Simulation summary

We ran r2SCAN on Gd2Ir3Ge5 in Ibam and found that its sizes of spin moments (with spin-orbit coupling, Gd) is 7.03 μB.
When the strontium niobium oxide Sr6Nb7O21 in R-3, rhombohedral is calculated with r2SCAN, the mean Bader basin volume (Sr) is 16.3 Å³, the mean Bader basin volume (Nb) is 9.5 Å³ and the mean Bader basin volume (O) is 13.6 Å³.